First-principles data

FeSi2 (P4/mmm, no. 123), rhenium atom occupying an iron lattice site (Re(Fe)), site fraction 1/8 by DFT (PBEsol) → density of states within about 0.4 eV of the Fermi level 0.338 states/eV per atom
Ta2Sn3SSe9 (P1), neutral Se vacancy (site 1 of 9), 30-atom cell by HISS → calculated widest gap near the Fermi level 0.329 eV, calculated gap between filled and empty levels 0.329 eV
(110) Mg4Sn3 surface (Immm, no. 71), film thickness 7.9 Å by DFT (PBEsol) (remark: doubtful) → density of states within about 0.2 eV of the Fermi level 0.537 states/eV per atom
Cu3TaSSe3 (R3m, no. 160) by DFT (PBEsol) → mean electron mass 1.11 electron masses
(11-20) NaLi4NBr2 surface (R-3m, no. 166), film thickness 7.6 Å by HSE12s → calculated band gap 2.18 eV
HfO2 (Pca21) by DFT (PBEsol) → median energy of the optical transitions 9.007 eV
(010) LuNi surface (Pnma, no. 62), film thickness 4.0 Å by DFT (PBEsol) → density of states within about 0.2 eV of the Fermi level 0.519 states/eV per atom
Cu6SnO8 (Fm-3m, no. 225), neutral copper monovacancy (V(Cu)), 30-atom simulation cell by DFT (r2SCAN) → mean outward shift of the defect site's first shell of neighbours 0.190 Å, largest shift of a host atom 0.192 Å
Hg3Zn12S3As2Se10 (Cm, no. 8), large pair separation by DFT (PBEsol) (remark: doubtful: the reference from which the result counts may be unsound) → interaction energy of the pair (negative for attraction) -0.246 eV
(110) Zr2FePd surface (P4/mmm, no. 123), film thickness 4.5 Å by DFT (PBEsol) → density of states within about 0.2 eV of the Fermi level 0.689 states/eV per atom, largest spin moment on one atom 0.000 μB
(010) orthorhombic MnNiGe surface (Pnma, no. 62), film thickness 7.3 Å by DFT-LDA → net moment 1.29 μB per atom
Ta5Nb6Pd (Immm, no. 71), neutral niobium monovacancy (V(Nb)) (next to 1 Pd and 7 Ta), 24-atom simulation cell by r2SCAN+D3(BJ) → density of states within about 0.4 eV of the Fermi level 1.036 states/eV per atom